We ran PBEsol on TaNb₂CN₂ (space group P6̄m2, hexagonal) and found that its near-Fermi-level density of states (DOS, window half-width ≈ 0.4 eV) is 0.338 states/eV per atom.
We ran r2SCAN+rVV10 on the (110) facet of SrMgGe₃ (space group Cmcm, orthorhombic) (8.5 Å thick film) and found that its workfunction is 3.0 eV.
We ran PBEsol on the (010) facet of Co₅Pt₆Cu (space group Cmmm, orthorhombic) (17.1 Å thick film) and found that its workfunction is 5.3 eV.
When CoCu₂Al₂ (space group I4mm, tetragonal) is calculated with r2SCAN, the a-axis length is 2.958 angstrom and the lattice constant c is 13.96 angstrom.
When a neutral silicon-on-germanium antisite (Si_Ge) (site 3 of 6) in SnSi₇Ge₈ (space group Pmm2, orthorhombic) (relative to the pure elements, supercell of 32 atoms) is calculated with HSE06 (remark: doubtful: it includes the strain energy of another functional's geometry), the E_form is 0.0 eV.
We ran PBEsol+DMFT on Co2AlGe2 (space group C2/m) and found that its largest local d moment surviving at long times in the paramagnet is 0.057 μ_B, its instantaneous d-shell moment (maximum over sites) is 1.318 μ_B and its quasi-particle mass in units of the bare band mass is 1.244.
When the (311) facet of L12 Pd₃Cu (11.5 Å thick film) is calculated with r2SCAN (remark: doubtful), the near-Fermi-level density of states (DOS, window half-width ≈ 0.2 eV) is 1.042 states/eV per atom.
We ran HSE06 on the (010) facet of In₄AlP₂Sb₃ (space group Imm2, orthorhombic) (4.4 Å thick film) and found that its E_vac − E_CBM is 3.8 eV.
When a neutral sulfur-on-titanium antisite (S_Ti) in a sheet of TiS₃ (32-atom simulation cell, Ti-rich chemical potentials) is calculated with SCAN (remark: doubtful: it includes the strain energy of another functional's geometry), the E_form is 8.6 eV.
When a neutral O vacancy in MnPbTeO6 (space group P312) (27-atom cell, from the pure elements) is calculated with HSE06 (remark: not the ground state; doubtful: it includes the strain energy of another functional's geometry), the E_form is 2.7 eV.
When SrIrRhO₆ (space group P312, trigonal) is calculated with r2SCAN-L, the net magnetization is 0.2 μ_B/atom.
We ran HISS on Co₂AlSi (space group Fm3̄m, cubic) and found that its near-Fermi-level density of states (DOS, window half-width ≈ 0.4 eV) is 0.208 states/eV per atom, its spin polarisation in the vicinity of the Fermi level is 14.68 % and its highest spin magnetic moment among all atomic sites is 0.988 μ_B.